DFT results

* MeNH2 adsorbed on bare cubic TaN(100), distorted, non-dissociative adsorption, θ = 0.65 nm⁻²: RPBE (remark: the thin slab distorts; the surface is metastable, as it has a lower form) min. d(N–Ta), adsorbate N to surface Ta 2.37 angstrom
* gaseous CH⁻, triplet, anion of: methylidyne: PBE0-D3(BJ)//ωB97X-D3(BJ) (remark: the singlet is spin-contaminated, so the true gap is probably about twice this) ΔE_elec(singlet − triplet) 0.35 eV
* aqueous reaction SiF3(Si(SiH3)3) + H2O2 → SiF3(OSi(SiH3)3) + H2O, un-ionized molecules at 1 M in pure water, without explicit solvation: ωB97M-V/C-PCM//B3LYP-D4 (remark: checked against only a few measurements) ΔG_rxn at 25 °C -499.6 kJ mol⁻¹
* the gas-phase reaction GeHEt3 → GeHEt2 + Et: a collision-limit estimate on CCSD(T)//PBE0-D3(BJ) (remark: not checked against measurements) log₁₀ of the upper-bound high-pressure-limit rate coefficient in s⁻¹ at 200 °C -14.9, log₁₀ of the upper-bound high-pressure-limit rate coefficient in s⁻¹ at 300 °C -8.7, log₁₀ of the upper-bound high-pressure-limit rate coefficient in s⁻¹ at 400 °C -4.4